First-principles data

Within GGA-PBE, CFeRuS (space group Pmn21) is found to have a density of states within about 0.2 eV of the Fermi level of 0.667 states/eV per atom, a spin polarisation near the Fermi level of -10.44 % and a largest spin moment on one atom of 0.729 μB. Within r²SCAN, Ag3Cu3AlSn intermetallic (space group Pm) (+2.4% biaxial strain in the (001) plane) is found to have a density of states within about 0.2 eV of the Fermi level of 0.264 states/eV per atom.